hexagonal LaYCl6 (P-6, no. 174); GGA-PBE (remark: doubtful: it includes the strain energy of another functional's geometry); energy of mixing from LaCl3 and YCl3 in the P63/m structure: 11.21 meV/atom